Simulation summary

Task: estimate the r²SCAN result for the (110) surface plane of Mg₁₅BeSi₁₆As₃₂ (space group No. 81).
Answer: surface energy 0.74 J/m²

Task: estimate the r²SCAN+rVV10 result for the (10-13) surface of CdI2-type GeI2 (space group P-3m1).
Answer: surface energy 0.22 J/m²

Task: estimate the r²SCAN result for the (010) surface plane of beta-molybdenum monoboride.
Answer: surface energy 2.80 J/m²

Task: estimate the r²SCAN result for the (012) surface plane of Ir₄GeSb₃ (space group No. 11).
Answer: surface energy 0.99 J/m²

Task: estimate the r²SCAN result for the (10-11) surface plane of Zn₃BN₃ (space group No. 176).
Answer: surface energy 1.16 J/m²

Task: estimate the r²SCAN result for the (10-11) surface of skutterudite Co2Ge3S3 (space group R-3) (no spin) (remark: may be polar).
Answer: surface energy 1.04 J/m²

Task: estimate the r²SCAN result for the (01-1) surface plane of Sr₈Sn₇AsO₂₄ (space group No. 1).
Answer: surface energy 1.27 J/m²

Task: estimate the r²SCAN result for the (11-20) surface plane of Ti₃TaO₃N (space group No. 189).
Answer: surface energy 1.78 J/m²

Q: What does r²SCAN+rVV10 give for the (123) surface plane of scheelite-type NaBiMo₂O₈ (space group No. 82)?
A: The surface energy is 0.65 J/m².

Task: estimate the r²SCAN result for the (310) surface of Mg3Cu2 (space group P42/mnm).
Answer: surface energy 1.09 J/m²

Q: What does PBEsol give for the (100) surface of HfRe (space group Pm-3m)?
A: The surface energy is 3.01 J/m².

Task: estimate the r²SCAN result for the (10-11) surface plane of beta-tantalum heminitride.
Answer: surface energy 2.94 J/m²

Q: What does r²SCAN give for the (110) surface plane of Na₂GaF₅ (space group No. 63)?
A: The surface energy is 0.34 J/m².

Q: What does r²SCAN give for the (112) surface plane of TlYW₂O₈ (space group No. 82)?
A: The surface energy is 0.23 J/m².

Task: estimate the r²SCAN+rVV10 result for the (310) surface of AgCu9Be5Si5Te20 (space group I-4) (remark: may be polar).
Answer: surface energy 0.57 J/m²

Task: estimate the r²SCAN result for the (111) surface of ZrPt5Si (space group P4/mmm).
Answer: surface energy 1.99 J/m²

Task: estimate the r²SCAN result for the (11-20) surface plane of NaSrAs (space group No. 189) (remark: may be polar).
Answer: surface energy 0.73 J/m²

Task: estimate the r²SCAN result for the (101) surface plane of CuHg (space group No. 129).
Answer: surface energy 0.53 J/m²

Q: What does r²SCAN give for the (103) surface plane of Ba₂LaSF₅ (space group No. 129)?
A: The surface energy is 0.46 J/m².

Q: What does PBEsol give for the (110) surface plane of Lu₂CuAl (space group No. 123)?
A: The surface energy is 1.35 J/m².

Task: estimate the r²SCAN result for the (010) surface plane of Hf₃AlN (space group No. 63).
Answer: surface energy 2.24 J/m²

Q: What does r²SCAN give for the (011) surface of W3MoN6 (space group P21)?
A: The surface energy is 2.30 J/m².

Q: What does r²SCAN give for the (001) surface plane of Li₄ZnTeO₆ (space group No. 43) (remark: may be polar)?
A: The surface energy is 1.22 J/m².

Q: What does r²SCAN+rVV10 give for the (0001) surface plane of LiAlC (space group No. 166)?
A: The surface energy is 0.16 J/m².